Calculated properties

Hf3PtS3Se5 [P3m1] by MACE-MPA-0+D3(BJ) (machine-learned potential) => lowest zone-center optical phonon frequency (negative if imaginary) 13.09 cm-1
AuAg8In2Sb [Amm2], -1.6% biaxial strain in the (001) plane by DFT (PBE) => mean atomic volume 19.3 Å3/atom
ordered Ge0.5Sn0.5O [P4mm], under 2 GPa pressure by PET-OMat-S+D3(BJ) (machine-learned potential) => mean atomic volume 14.7 Å3/atom
V6AlSb [Pm-3], lattice parameters set to V6AlAs values by DFT (PBEsol) => electronic density of states near the Fermi level (within about 0.2 eV) 1.455 states/eV per atom, maximum local spin moment 0.001 Bohr magnetons